{"compound": "AlCsSeTe", "space_group": "Fmmm", "system": "under uniaxial strain of +3% in the [010] direction, other dimensions fixed", "method": "DFT-PBE", "remark": "doubtful", "orientationally averaged effective hole mass (harmonic average) [m_0]": 0.640}
{"compound": "double perovskite YNaCs2Cl6", "system": "pressurized to 1.5 GPa", "method": "GLLB-SC", "remark": "doubtful", "orientationally averaged effective hole mass (harmonic average) [m_0]": 1.956}
{"compound": "beta-Pb3P2O8", "system": "ε_biax = +3% in the (11-20) plane, all other strains zero", "method": "DFT (LDA)", "remark": "doubtful", "orientationally averaged effective hole mass (harmonic average) [m_0]": 1.648}
{"compound": "β-PbF2", "system": "pressurized to 2.5 GPa", "method": "GLLB-SC", "remark": "doubtful", "orientationally averaged effective hole mass (harmonic average) [m_0]": 4.816}
{"compound": "MoSeTe", "space_group": "P-6m2", "method": "rev-vdW-DF2", "remark": "doubtful: the gap is so narrow that the bands may be inverted", "orientationally averaged effective hole mass (harmonic average) [m_0]": 1.001}
{"compound": "Li5SbO5", "space_group": "C2/m", "method": "DFT-r2SCAN", "orientationally averaged effective hole mass (harmonic average) [m_0]": 1.388}
{"compound": "ordered Ge0.25Si0.75O2", "space_group": "C2/m", "system": "+0.8% biaxial strain parallel to (001)", "method": "DFT-PBEsol", "orientationally averaged effective hole mass (harmonic average) [m_0]": 1.267, "strain energy [meV/atom]": 1.611, "mean in-plane normal stress in the tension-positive convention [GPa]": 4.128}
{"compound": "ordered Mg0.2Zn0.8O", "space_group": "Cm", "system": "-2% biaxial strain parallel to (100)", "method": "DFT-PBE", "orientationally averaged effective hole mass (harmonic average) [m_0]": 0.549, "strain energy [meV/atom]": 5.913, "mean in-plane normal stress in the tension-positive convention [GPa]": -3.695}
{"compound": "GeSn2N4", "space_group": "Pm", "system": "at 2 GPa", "method": "DFT-r2SCAN", "remark": "doubtful", "orientationally averaged effective hole mass (harmonic average) [m_0]": 1.888}
{"compound": "LiSbZr2O6", "space_group": "C2/m", "method": "DFT-PBEsol", "remark": "doubtful", "orientationally averaged effective hole mass (harmonic average) [m_0]": 2.545}
{"compound": "Rb3BrI2", "space_group": "P-3m1", "system": "with the lattice vectors of K3BrI2", "method": "DFT-PBE", "orientationally averaged effective hole mass (harmonic average) [m_0]": 1.219}
{"compound": "antiferrodistortive TiSrO3", "system": "ε_biax = -3.6% in the (001) plane, all other strains zero", "method": "mBJ", "remark": "doubtful", "orientationally averaged effective hole mass (harmonic average) [m_0]": 1.924}